{"compound": "fluorinated monoclinic ZrO2(001) with a bridging F density of 7.5 nm⁻², after HF adsorption at 1.9 nm⁻²", "system": "removal of one surface atom as ZrF4(g), A = 1.07 nm² per surface cell", "method": "rev-vdW-DF2//r2SCAN+rVV10", "remark": "not checked against measurements; an upper bound", "lowest removal energy found among the sites, with any ligands supplied by the surface [eV]": 4.23}